r2SCAN meta-GGA run on β-K2SO4-type Cs2SeO4 finished: constant-volume specific heat (Cv, 298 K) = 0.343 kJ/(kg K)
r²SCAN+rVV10 run on AgC2N2H4S in P-1, triclinic finished: constant-volume specific heat (Cv, 298 K) = 0.628 kJ/(kg K)
r²SCAN+rVV10 run on FrK4H5 in C2/m, monoclinic finished: constant-volume specific heat (Cv, 298 K) = 0.493 kJ/(kg K)
r2SCAN meta-GGA run on Ba4AgAuO6 in Cmcm, orthorhombic finished: constant-volume specific heat (Cv, 298 K) = 0.278 kJ/(kg K)
r2SCAN meta-GGA run on Ga2Al4O9 in P-3c1, trigonal finished: constant-volume specific heat (Cv, 298 K) = 0.637 kJ/(kg K)
r2SCAN meta-GGA run on SrAs2O6 in P63/mcm, hexagonal finished: constant-volume specific heat (Cv, 298 K) = 0.470 kJ/(kg K)
r2SCAN meta-GGA run on YAuO3 in P21/m, monoclinic finished: constant-volume specific heat (Cv, 298 K) = 0.292 kJ/(kg K)
r²SCAN+U run on AuCrF6 in R-3, rhombohedral finished: constant-volume specific heat (Cv, 298 K) = 0.459 kJ/(kg K)
r²SCAN+rVV10 run on Ca3Te2S in P-3m1 finished: constant-volume specific heat (Cv, 298 K) = 0.350 kJ/(kg K)
r2SCAN meta-GGA run on CsBeF3 in Pnma, orthorhombic finished: constant-volume specific heat (Cv, 298 K) = 0.489 kJ/(kg K)
r²SCAN+rVV10 run on MgZnTe2 in P-4m2 finished: constant-volume specific heat (Cv, 298 K) = 0.275 kJ/(kg K)
r²SCAN+rVV10 run on Cs3LaY2S6 in C2/m, monoclinic finished: constant-volume specific heat (Cv, 298 K) = 0.312 kJ/(kg K)